Computed values

unsupported 8-cation-layer (001) slab cleaved from ferroelectric o-Hf0.5Zr0.5O2 (Pca21), adsorbate-free, polar axis c, Hf and Zr ordered in alternate layers, +/− faces defined by the as-cleaved polarization by r²SCAN+rVV10 (remark: this method missed its lab check; the film left that phase as it relaxed, and what it became depends on the search) -> percentage change from bulk in the separation of cation layers 7 and 8 (labelled from the positively polarised face) 8.3 %